Computed values

r2SCAN+rVV10 run on CuPtS2 in Pnnm finished: crystal density = 7.70 g/cm^3, energy relative to the most stable decomposition products = 67 meV/atom, E_coh per atom = 4.44 eV atom⁻¹, DOS(EF) = 0.66 per eV per atom
r2SCAN meta-GGA run on RbCl4F5 in I4/m, tetragonal finished: B0 = 7 GPa
r2SCAN+rVV10 run on Ra2Ba4Au3Sb3 in Amm2 finished: B0 = 32 GPa
r2SCAN meta-GGA run on MoNb5Sb2 in P42/mcm, tetragonal finished: ΔEf = -0.3 eV atom⁻¹
r2SCAN+U run on V2Cu7O6 in P-3, trigonal finished: crystal density = 6.73 g/cm^3, DOS(EF) = 0.156 per eV per atom
r2SCAN meta-GGA run on W2ZnO5 in P21, monoclinic finished: net magnetization = 0.0 μB per atom
r2SCAN meta-GGA run on Nb2Si2SbTe in P4mm finished: ΔEf = -0.4 eV atom⁻¹
r2SCAN+U run on ZrNiZnO4 in P4122, tetragonal finished: V/N = 12 A^3/atom